2H-WSe₂, tantalum-hydrogen pair (Ta_W–Hᵢ), 2H polytype, at the measured lattice, charge 0, atom: W with 1 H at 1.89 Å and 6 Se at 2.52 to 2.56 Å, 1.9 Å from the defect by DFT (r2SCAN) -> Bader charge of W (ground state) 1.17 e, change in the Bader charge of W (from the perfect crystal) 0.09 e